First-principles data

Formula, Symmetry, System, Method, Remark, Result
(110)-oriented LaScPd₂ surface, "P4/mmm, No. 123", 7.2 Å film, r²SCAN, -, DOS within ~0.2 eV of EF 0.692 states/eV per atom
YAu₂GaAl, "P4/nmm, No. 129", "neutral vacancy on the Au sublattice (4-fold site), 30-atom cell", HSEsol, -, DOS within ~0.4 eV of EF 0.400 states/eV per atom
Pb₄S₂SeTe, "P1̄, No. 2", "As substituting for Te, 1 in 4", HSE, doubtful: it includes the strain energy of another functional's geometry, substitution energy E_sub 1.52 eV
Sc₂In₃AlN₆, "Cm, No. 8", "neutral Al antisite on the In site (site 2 of 3), 24-atom cell", N12-SX, -, computed widest DOS gap near the Fermi level EF 2.667 eV; computed HOMO-LUMO energy gap ΔEHL 2.667 eV
AgCu₇, "P2/m, No. 10", -, LDA, -, computed band gap 0.00 eV
brownmillerite Ca₂Al₂O₅, -, "Pd substituting for Ca, 25% Pd", PBEsol+DMFT, -, long-time d-shell moment in the paramagnet (maximum over sites) 1.679 μ_B; largest equal-time local magnetic moment of any d shell 1.757 μ_B
(112̄0)-oriented Ga₄AlN₂As₃ surface, "R3m, No. 160", 3.7 Å film, BEEF-vdW, doubtful: it includes the strain energy of another functional's geometry, surface energy 0.08 J/m²
AuAg4, -, "(001) film, about 10 Å thick ({100} on the underlying cubic axes)", GGA-PBEsol, -, DOS within ~0.2 eV of EF 0.253 states/eV per atom
InAl4AsSb4, R3m, "(11-20) surface, 8.7 Å film", r²SCAN, -, computed smallest direct gap 1.470 eV
(112̄0)-oriented YInSe₂ surface, "R3m, No. 160", 4.0 Å film, HSE, -, average nearest-neighbor distance 2.796 Å; z_max − z_min of the slab's atomic positions 2.781 Å; minimum interatomic distance 2.706 Å
TiGa6, P63/mmc, "neutral Ti-on-Ga antisite (site 1 of 2), 28-atom cell, Ga-rich", HSE, doubtful: it includes the strain energy of another functional's geometry, E_f 1.39 eV
(010)-oriented Sr₃Pd₂Sn₃ surface, "C2/m, No. 12", 7.0 Å film, HSE12s, -, DOS within ~0.2 eV of EF 0.517 states/eV per atom